tetragonal LuPb2 (space group I4/mmm), spin-unpolarized | r2SCAN | formation energy per atom -0.18 eV per atom